Computed values

When a near-interface carbon interstitial in SiO2/4H-SiC(11-20) (amorphous SiO2 side of interface 1, depth 2.2 Å, bound to 1 O and 1 Si in the +2 charge state, 1 O and 2 Si in the -2 state) is calculated with TASK (remark: one site in one model; shallow levels aren't counted; includes a wider rearrangement of the stack), the trap charge state in equilibrium with EF at Ev of 4H-SiC is 1 e and the stable charge state at the CBM of 4H-SiC is 0.00 e.